r²SCAN+rVV10 predicts that the InOCl/ZrSe2 vdW heterojunction has an interfacial binding energy (Eb) of 10.0 meV/Å^2, an interlayer distance d of 3.33 Å and a dipole-induced potential step at the interface of -0.0433 eV.
r²SCAN+rVV10 gives PtTeSe on Mo0.25W0.75S2 an interfacial binding energy (Eb) of 16.1 meV/Å^2, an interlayer distance d of 3.39 Å and a dipole-induced potential step at the interface of 0.0626 eV.
r²SCAN+rVV10 predicts that the ZrNCl/PtTeS vdW heterojunction has an interfacial binding energy (Eb) of 13.0 meV/Å^2, an interlayer distance d of 3.34 Å and a dipole-induced potential step at the interface of -0.118 eV.
r²SCAN+rVV10 gives the CdCl2/MgPSe3 vdW heterojunction an interfacial binding energy (Eb) of 10.1 meV/Å^2, an interlayer distance d of 3.50 Å and a dipole-induced potential step at the interface of -0.0380 eV.